Calculations on hexagonal TaWN2 [P-6m2] ((0001)-plane biaxial strain: -3.6%, cell clamped out of plane) with LDA (VWN) yield a mean density of states in a window of roughly ±0.2 eV centred on E_F of 0.354 states/eV per atom and an average electron speed at the Fermi level of 6.407 10⁵ m/s.
Calculations on W5AlN6 [P3m1] with DFT-PBEsol yield a cell volume per atom of 11 Å3/atom.
With MACE-MPA-0 (machine-learned potential), we obtain for Ca2Sc3Se6 [C2/m] a lowest zone-center optical phonon frequency (negative if imaginary) of 92.23 cm⁻¹.
With hybrid DFT (HSE06), we obtain for monoclinic W2Co2NiRh [C2] (-1.6% (001) biaxial strain) a cell volume per atom of 12 Å3/atom.
With DFT-PBEsol, we obtain for orthorhombic Ta12RhAuSb2 [Pmm2] (+1.6% (001) biaxial strain) a mean density of states in a window of roughly ±0.4 eV centred on E_F of 0.846 states/eV per atom, an energy relative to the unstrained structure of 12.10 meV atom⁻¹ and an avg. in-plane stress (+ = tension) of 6.621 GPa.
Calculations on Gd6CoTe2 [P-62m] (-1% uniaxial strain along [0001]) with hybrid DFT (HSE06) (remark: doubtful) yield a highest spin magnetic moment among all atomic sites of 7.201 Bohr magnetons.
Calculations on BaHfPb2O6 [P4mm] with MACE-MPA-0 (machine-learned potential) yield a cell volume per atom of 16 Å3/atom.
Calculations on TaS2 [Pa-3] with r²SCAN+D3(BJ) yield a mean density of states in a window of roughly ±0.4 eV centred on E_F of 0.816 states/eV per atom and a relative total energy (R-3m phase taken as zero) of 404.9 meV atom⁻¹.
With rVV10, we obtain for orthorhombic oxygen [Cmme] (remark: doubtful: it relaxed to a cell whose proportions differ from the given one's by over 8%) a harmonic mean of the directional hole effective masses of 1.536 m₀.
Calculations on rhombohedral HgMgS2 [R3m] with PET-OMAD-S (machine-learned potential) yield a c44 of 13.87 GPa, a Poisson's ratio (Hill) of 0.377, a longitudinal wave speed c_L in a polycrystal of 3.920 km/s, an aggregate shear-wave velocity V_S of 1.743 km/s and a Debye temperature from elastic constants of 203.5 K.
Calculations on Hf4CoNi3Ge4 [I-42m] (+2% biaxial strain in the (001) plane) with DFT (r2SCAN) yield a (001) out-of-plane strain of -1.518 %.
With HSE12s, we obtain for tetragonal YNbSe4 [I4_1/a] (4 GPa) a theoretical direct band gap of 1.018 eV.
Calculations on Hf4Mo [R-3m] (on the lattice of Ta4Mo) with hybrid DFT (HSE06) yield a theoretical VBM–CBM gap of 0.0 eV.
Calculations on D022-MgAl3 [I4/mmm] with RPA@r²SCAN yield a formation energy from the elements of 0.0 eV/atom.
With evGW0@r²SCAN, we obtain for rhombohedral Sb2Te3 [R-3m] a theoretical direct band gap of 0.357 eV.
With DFT-PBEsol, we obtain for Cr3Zn3O8 [R-3m] (spins 120° order) a net magnetization of 0.0 μB per atom.
With DFT-PBEsol, we obtain for tetragonal TiFe2In [P4/mmm] a mean density of states in a window of roughly ±0.2 eV centred on E_F of 0.932 states/eV per atom, an average electron speed at the Fermi level of 1.681 10⁵ m/s, a spin polarisation near the Fermi level of -76.28 %, a highest spin magnetic moment among all atomic sites of 0.770 Bohr magnetons, a magnetocrystalline anisotropy energy (MAE, easy axis positive) of -0.024 meV atom⁻¹ and a MAE density (easy axis if positive) of -0.279 MJ/m³.
Calculations on trigonal Pt9LiAg2 [P-3m1] (+1.6% (0001) biaxial strain) with vdW-DF-C09 yield a mean density of states in a window of roughly ±0.4 eV centred on E_F of 0.828 states/eV per atom.
Calculations on monoclinic Hg2Ge2SeS [P2_1/m] with DFT (r2SCAN) (remark: doubtful: it includes the strain energy of another functional's geometry) yield an E − E(Pmm2 ordering) of -2.515 meV atom⁻¹.
With DFT-PBEsol, we obtain for orthorhombic NiRh2Cu5 [Pmmm] a mean density of states in a window of roughly ±0.2 eV centred on E_F of 1.102 states/eV per atom.
With RPA@r²SCAN, we obtain for monoclinic Ga3AlN2As2 [Pm] a formation energy from the elements of -0.4 eV/atom.
With DFT (r2SCAN), we obtain for trigonal HfTiAsSb [P3m1] (P3m1 ordering, 38% unlike pairs) a cell volume per atom of 21 Å3/atom.
With PET-OMat-S (machine-learned potential), we obtain for tetragonal V3Fe2 [P4/mmm] a cell volume per atom of 12 Å3/atom.
Calculations on monoclinic Ga4Al2AsSb5 [C2] (+1% (001) biaxial strain) with DFT (r2SCAN) yield a theoretical VBM–CBM gap of 0.7 eV.
With DFT (r2SCAN), we obtain for hexagonal Zr5As4 [P6_3/mcm] a mean density of states in a window of roughly ±0.4 eV centred on E_F of 0.525 states/eV per atom.
Calculations on tetragonal WNi8 [I4/mmm] (uniaxial [100] strain of -2.4%) with hybrid DFT (HSE06) yield a mean density of states in a window of roughly ±0.2 eV centred on E_F of 0.520 states/eV per atom, an energy relative to the unstrained structure of 5.599 meV atom⁻¹ and an axial stress under uniaxial loading (tensile positive) of -7.398 GPa.
Calculations on tetragonal MnCo3Pt2Ni2 [P-4m2] with DFT-PBEsol yield a c44 of 142.0 GPa, a Poisson's ratio (Hill) of 0.290, a longitudinal wave speed c_L in a polycrystal of 5.238 km/s, an aggregate shear-wave velocity V_S of 2.846 km/s and a Debye temperature from elastic constants of 413.3 K.
Calculations on chalcopyrite cadmium germanium diarsenide (-1.5% (110) biaxial strain) with PET-OMat-S (machine-learned potential) yield an energy relative to the unstrained structure of 3.590 meV atom⁻¹ and an avg. in-plane stress (+ = tension) of -1.478 GPa.
Calculations on tetragonal Cd4N3 [I4/mmm] with vdW-DF2 yield a theoretical VBM–CBM gap of 0.0 eV.
With PET-OMat-S (machine-learned potential), we obtain for Zr2CoNiSi2 [C2/m] a formation energy from the elements of -0.8 eV/atom.
Calculations on alpha-tungstia [P4/nmm] (strained +6.75% in shear between [100] and [001]) with DFT-PBEsol (remark: doubtful) yield a m_e* of 0.24 m₀. In the lab, unstrained WO3 (P21/c) shows an electron mass of 0.9 m_e (298 K, approximate value).
With DFT-PBEsol, we obtain for LaLuAl2O6 [P-3m1] a median photon energy of the optical transitions of 9.601 eV.